{"formula": "InGa₃P₄", "sg": "P4̄m2, tetragonal", "case": "neutral P-on-In antisite (P_{In}), 32-atom cell, μ_i = μ_i(pure element)", "xc": "LDA", "remark": "doubtful: it includes the strain energy of another functional's geometry", "defect formation energy [eV]": 2.29}
{"formula": "Fr₂RbGaF₆", "sg": "Fm3̄m, cubic", "case": "neutral Fr vacancy (V_{Fr}), 30-atom cell, μ_i = μ_i(pure element)", "xc": "PBEsol", "defect formation energy [eV]": 6.30}
{"formula": "In₇NP₆", "sg": "Cm, monoclinic", "case": "As substitutional on P (As_{P}) (site 3 of 3), substitution level 1/12", "xc": "HSE06", "substitution energy [eV]": 0.01}
{"formula": "Au₃Ag₃Ga", "sg": "P6₃/m, hexagonal", "case": "Ge substitutional on Ga (Ge_{Ga}), substitution level 1/4", "xc": "r2SCAN", "density of states within about 0.4 eV of the Fermi level [states/eV per atom]": 0.277}
{"formula": "ZnGa₂S₂Te₂", "sg": "P1, triclinic", "case": "neutral S vacancy (V_{S}) (site 2 of 2), 35-atom cell, μ_i = μ_i(pure element)", "xc": "HSE06", "remark": "doubtful: it includes the strain energy of another functional's geometry", "defect formation energy [eV]": 2.74}
{"formula": "spinel MnGa₂O₄", "xc": "MACE-MPA-0 (machine-learned potential)", "remark": "not the ground state", "volume [Å³/atom]": 11.3}
{"formula": "(112̄0) Co₃Cu₄ surface", "sg": "R3m, rhombohedral", "case": "5.0 Å slab", "xc": "PBEsol", "work function [eV]": 4.53}
{"formula": "beta-Lu₂Si₂O₇", "case": "Ta substitutional on Lu (Ta_{Lu}), substitution level 1/6", "xc": "OFR2", "remark": "doubtful: it includes the strain energy of another functional's geometry", "substitution energy [eV]": 5.60}
{"formula": "(110) Pb₃SnSe₃Te surface", "sg": "P4mm, tetragonal", "case": "6.3 Å slab", "xc": "PBEsol", "calculated smallest direct gap [eV]": 0.586}
{"formula": "AuSn₂", "sg": "C2/c, monoclinic", "case": "Al substitutional on Sn (Al_{Sn}), substitution level 1/16", "xc": "TM", "density of states within about 0.4 eV of the Fermi level [states/eV per atom]": 0.436}
{"formula": "Cd4ZnSe4S", "sg": "P1", "xc": "HSE06", "calculated band gap [eV]": 1.72}
{"formula": "Ba4Sc2TaSnO12", "sg": "I4/mmm", "xc": "SevenNet-l3i5 (machine-learned potential)", "bulk modulus [GPa]": 131}
{"formula": "(100) Cu₂In₂Sb surface", "sg": "C2/m, monoclinic", "case": "8.6 Å slab", "xc": "TASK", "density of states within about 0.2 eV of the Fermi level [states/eV per atom]": 0.448}
{"formula": "VRuFePt", "sg": "Pmmm, orthorhombic", "case": "neutral Fe-on-Ru antisite (Fe_{Ru}), 32-site supercell", "xc": "r2SCAN", "remark": "doubtful", "density of states within about 0.4 eV of the Fermi level [states/eV per atom]": 0.705, "spin polarisation near the Fermi level [%]": -51.45, "net spin moment of the cell [μB]": 20.63, "largest spin moment on one atom [μB]": 3.114}
{"formula": "V₂MoSe₆", "sg": "P1̄, triclinic", "case": "W substitutional on Mo (W_{Mo}), substitution level 1/4", "xc": "PET-OMAD-S (machine-learned potential)", "remark": "doubtful: it includes the strain energy of another functional's geometry", "substitution energy [eV]": 0.53}
{"formula": "Sc₄SiSe₃", "sg": "I4/mmm, tetragonal", "case": "neutral Si vacancy (V_{Si}), 32-atom cell, μ_i = μ_i(pure element)", "xc": "PBEsol", "defect formation energy [eV]": 2.28}